Calculated properties

| compound | symmetry | system | functional | remark | result |
|---|---|---|---|---|---|
| clean monoclinic ZrO2(-111) surface | - | surface Zr atom (bonded to 6 O, and to Cl of the adsorbate; 1.4 Å below the adsorbate-free surface's top heavy atom; one of 4 alike) beside intact adsorbed HfCl4, adsorption density 0.75 nm⁻² | HSE06 ΔSCF on r2SCAN+rVV10 geometries | its lab check passed, but had no case like this; partly dissociated, with a bond stretched by over 18%; its calibration, in a metal, may not carry over; less sure for a transition metal in a compound | Zr 3d5/2 binding energy (referenced to the vacuum level of the adsorbate-free surface, calibrated to one measured line) 186.78 eV |
| bare Pnma-NiSi(010) (shortest cell edge along b) | - | Si atom (in Cl3Si; bonded to 3 Cl, and to Si of the surface) of reacted SiCl4 (split into Cl3Si (on Ni and Si) and Cl (on Si)), adsorption density 0.89 nm⁻² | r2SCAN ΔSCF on r2SCAN+rVV10 geometries | its lab check passed, but had no case like this; the thin slab distorts; the surface is metastable, as it has a lower form; other products may be lower | E_B(Si 2p3/2) (E_F = 0, calibrated to one experimental line) 101.98 eV; Si 2p3/2 BE shift from the substrate signal 2.42 eV; Si 2p3/2 XPS shift due to initial-state effects, measured from the substrate's own peak 1.59 eV; final-state (screening) contribution to the Si 2p3/2 binding energy shift from the substrate line 0.83 eV |
| 4 atomic planes of hcp Ru(0001) sandwiched between two fcc Al(111) electrodes | - | bottom layer first, strain ≤ 3%, close-packed directions parallel, both leads aligned | r2SCAN | an idealized interface | interlayer spacing at the Ru/top Al interface 2.02 Å; smallest Ru–Al nearest-neighbor distance at the interface with the upper Al 2.58 Å |
| Hf0.5Zr0.5O2, tetragonal, S.G. P42/nmc, 6.25% of cation sites occupied by Ti | - | ε_xx = ε_yy = -1% referred to the polar phase's (111) plane, this phase's own lowest-energy orientation, one SQS realization, Hf15Zr15Ti2O64 | PBEsol | not checked against measurements; the tetragonal cell is distorted, and is tetragonal only on average | direction-averaged optical permittivity 5.37 |
| atomic Cl adsorbed on Mo(110) precovered with 5.3 Cl per nm² | - | 1.12 nm² cell | rev-vdW-DF2 | this method missed its lab check on clean surfaces; the layer rearranges into a higher form than its reference, and a lower one may exist | ΔE_ads (negative for stable adsorption) -3.88 eV; adsorption energy difference from the bare surface (positive if weaker) 0.54 eV |
| amorphous SiO2 with 4.1 OH/nm² | - | reaction O-H* + Hf(NMe2)4 → O-Hf(NMe2)3* + HNMe2 (Hf(NMe2)4 = tetrakis(dimethylamido)hafnium) at a full inhibitor layer of 1,2,4-triazole (bound by triazole + OH* → C2H2N3* + H2O; 3.4 per nm²), 1.45 nm² surface unit cell, gas-phase pressure of 10 Pa | transition-state theory on rev-vdW-DF2//r2SCAN+rVV10 | not checked against measurements; a higher saddle may lie on the way; an unconfirmed saddle; one patch of a glass that a learned potential made; other bonds change too; the slab has a lower form; with estimated vibrations | common logarithm of the net per-site reaction rate in s⁻¹ at 150 °C, competition from other reactions ignored -7.9; common logarithm of the net per-site reaction rate in s⁻¹ at 250 °C, competition from other reactions ignored -7.3; common logarithm of the net per-site reaction rate in s⁻¹ at 350 °C, competition from other reactions ignored -6.9 |
| Al3Ni | Pnma | Ni excess of 0.2 at.% | r2SCAN + transition-state theory with r2SCAN vibrations | this method missed its lab check on diffusion in compounds; leaves out a mechanism that could be faster; a lower path may exist | activation energy for net-transport (non-tracer) diffusion of Ni along the c axis at 300 °C 1.73 eV; log10 of the mass-transport (non-tracer) diffusion coefficient of Ni along the c axis in cm²/s at 100 °C -26.5; log10 of the mass-transport (non-tracer) diffusion coefficient of Ni along the c axis in cm²/s at 300 °C -18.3; log10 of the mass-transport (non-tracer) diffusion coefficient of Ni along the c axis in cm²/s at 400 °C -16.1; pre-exponential factor of the net-transport (non-tracer) diffusion coefficient of Ni along the c axis 0.0007 cm²/s; c-axis diffusion activation volume of Ni for net transport, not tracer diffusion 0.06 atomic volumes |
| two-atom system of uncharged C and Pt in free space | - | lowest-energy state found, with respect to the isolated atoms | scalar-relativistic Hartree-Fock | not checked against measurements; lacks spin-orbit coupling, which matters here | pair potential V(r) at r = 0.8 Å 128.8 eV; pair potential V(r) at r = 0.9 Å 72.30 eV; pair potential V(r) at r = 1 Å 40.15 eV; pair potential V(r) at r = 1.1 Å 21.53 eV; pair potential V(r) at r = 1.2 Å 10.65 eV; pair potential V(r) at r = 1.3 Å 4.366 eV |
| Si0.5Ge0.5(100) (2×1) reconstruction with one H on each atom of the dimers | - | etch step (*Ge)2SiF2 + HF(g) + H2O(g) → (*Ge)SiF3 + *GeH + H2O(g) (HF breaking the Si-Ge back bond, with H2O as the proton's relay; once the site has reacted with 1 HF), site with one Si atom initially bonded to two F (1.60, 1.60 Å) and two Ge (2.37, 2.37 Å), 1.22 nm² surface cell | ωB97M-V//r2SCAN+rVV10 with a CCSD(T) cluster correction | not checked against measurements; one random arrangement of the alloy | combined adsorption energy of the two reactant molecules before reaction (negative = exothermic) -0.76 eV; overall reaction energy, separated reactants to separated products -1.11 eV; reaction energy to the adsorbed products, referenced to the separated reactants, excluding desorption -1.22 eV; desorption energy of the volatile product 0.11 eV |
| a single Mo adatom on Ti(0001) under 1.5% of biaxial tension | - | - | transition-state theory on RPBE with PBEsol's prefactor | not checked against measurements; functionals disagree on its spin; only a scale, as the barrier is under 3 kT | surface-diffusion hop rate per path, lowest-barrier direction, 400 °C 1.1e+11 s⁻¹ |
| CNH(a) → NH(a) + C(a) on the Si-terminated (111) face of the C54 polymorph of TiSi2 | - | - | rev-vdW-DF2 | the surface itself rearranges | C-N separation at the saddle point for the dissociating bond 1.97 Å; imaginary frequency of the transition state (magnitude, rigid slab) 313 cm⁻¹; total net Bader charge of the adsorbed species in the TS geometry -2.74 e; zero-point energy correction to the forward activation energy -0.07 eV |
| polar orthorhombic (Pca21) ZrO2 with Y on 6.25% of the cation sites and compensating vacancies on 1.56% of the O sites | - | (001) thin film under -2% epitaxial strain, equal biaxial, one Zr30Y2O63 SQS supercell, single-domain, Cartesian 1 along the longest lattice vector of the polar cell, 3 along +P with fluorite as the zero of polarization | PBEsol | not checked against measurements | stiffness coefficient C11 404 GPa; stiffness coefficient C22 370 GPa; stiffness coefficient C33 390 GPa; stiffness coefficient C23 143 GPa; stiffness coefficient C13 137 GPa; stiffness coefficient C12 191 GPa |
| gaseous CF3NO | - | name: trifluoronitrosomethane | r2SCAN-D4//ωB97X-D3(BJ) | - | AIE 9.54 eV |
| atomic N adsorbed on hydroxylated monoclinic HfO2(-111), with 2.3 terminal OH and 2.3 bridging OH per nm² | - | 0.76/nm² coverage | HSE06-D3//r2SCAN+rVV10 | not checked against measurements; a bond of the surface opens | binding energy to the surface (negative if bound) -1.72 eV; binding energy relative to ½ N2 (negative = more stable than ½ N2) 3.19 eV |
| gaseous Ta(SH)4 | - | name: tetrakis(sulfanyl)tantalum | CCSD(T)//ωB97X-D3(BJ) | not checked against measurements; a ground state's spin is unsure | EA_ad 1.47 eV; negative-ion vertical detachment energy 1.73 eV |
| gas-phase dissociative ionization e⁻ + HfCl3(NEtMe) → HfCl2(NEtMe)⁺ (rearranged) + Cl + 2 e⁻ | - | - | ωB97M-V//ωB97X-D3(BJ) | not checked against measurements | reaction threshold energy from thermochemistry at 0 K 11.76 eV |
| fluorinated α-Al2O3(0001), with 15.3 bridging F per nm² | - | etch step *AlF3 + HCl(g) → *AlF3-Cl + H (on 1 O) (HCl splitting its H-Cl bond), 1.37 nm² cell | r2SCAN+rVV10 | not checked against measurements; a lower path may exist; a surface atom is also pulled from its site; the reacting atom has left the lattice | E_b,rev 3.81 eV |
| clean (0001) surface of ruthenium | - | reaction [CHO2]* + HfCl4 → Cl* + [CHO2]HfCl3* at a full inhibitor layer of HCOOH (bound by HCOOH → CHO2* + ½ H2; 7.6 per nm²), in-plane cell area 1.57 nm² | rev-vdW-DF2//r2SCAN+rVV10 | not checked against measurements; the top may be a constrained point on the way into the layer | ΔE_TS (vs. separated reactants) -0.23 eV |
| [Ru(H2O)6]³⁺(aq) + C2H3N3(aq) ⇌ [Ru(C2H3N3)(H2O)5]³⁺(aq) + H2O | - | ligand, in any protonation state: 1,2,3-triazole | r2SCAN-D4/SMD//B3LYP-D4 with no outer waters | the same calculation in ωB97M-V/SMD missed its lab check; the method's mean absolute error on like measurements is 8.8 log units | log10 of the stability constant at 25 °C 9.8 |
| H2O2 + SiH2(GeH3)2 → SiH2(OOH)(GeH3) + GeH4 (in water) | - | 1 M in pure H2O, no dissociation, no explicit solvent waters | r2SCAN-D4/SMD//B3LYP-D4 | checked against only a few measurements | free energy of reaction ΔG_r (T = 25 °C) -40.9 kJ mol⁻¹ |
| H-passivated Ge(110) | - | reaction SnCl4(g) + H* → SnCl3* + HCl(g) (exchange with a surface group; the two bonds swap partners) at a surface Ge atom, in-plane supercell area 1.36 nm² | rev-vdW-DF2//r2SCAN+rVV10 | not checked against measurements | adsorption energy before reaction, E(adsorbed) − E(separated) -0.32 eV; reaction energy ΔE, separated reactants → separated products -0.40 eV; reaction energy to the adsorbed product state, referenced to the separated reactants, before desorption -0.66 eV; desorption energy of the gas-phase product 0.26 eV |
| pristine (110) facet of Ta | - | ordered monolayer of the carboxylic acid C5H10O2 (R-COOH → RCOO* + ½ H2, R = butyl) | BEEF-vdW on rev-vdW-DF2 geometries | this kind of calculation missed its lab check; at one density or more, a carboxylate has bent over, and binds through its carbon too | surface density that minimises the energy per adsorbed molecule (3.72, 4.35 and 5.21 compared) 4.35 molecules/nm² |
| wurtzite ZnO with 16.7% Mg on the cation sublattice | - | (0001) epitaxial film, 0% biaxial strain, alloy modeled by one Zn40Mg8O48 SQS | LDA | not checked against measurements | squared thickness-mode coupling factor k_t² 9.4 % |
| low-density amorphous structure of InGaZnO4 at 4.75 grams per cubic centimetre | - | Zn atom (bonded to 4 O at 1.92 to 2.05 Å), sample 6, generated by quenching, no defect introduced | r2SCAN | such values missed their lab check; a learned potential made the glass | C_Q (e²qQ/h) of ⁶⁷Zn 21.1 MHz; EFG tensor asymmetry 0.65 |